Simulation summary

Compound; Symmetry; System; Theory; Average DOS within approximately ±0.4 eV of the Fermi level [states/eV per atom]
hexagonal Sc4GeC2Bi; P-6m2; -; DFT-PBEsol; 0.305
triclinic SnMoS2Se2; P1; Cl replacing S (Cl_S) (site 1 of 4), substitution level 1/12; r2SCAN+rVV10; 0.316